Simulation summary

Y$_3$As$_2$Bi [#164], P$\bar{3}$m1 ordered phase, 17% dissimilar pairs by MS-PBEl → density of states within about 0.4 eV of the Fermi level 0.157 states/eV per atom